Q: What does r2SCAN give for orthorhombic LiMgSi3As5 [Pna2_1]?
A: The theoretical density is 3.64 g/cm^3 and the energy of cohesion is 3.49 eV per atom.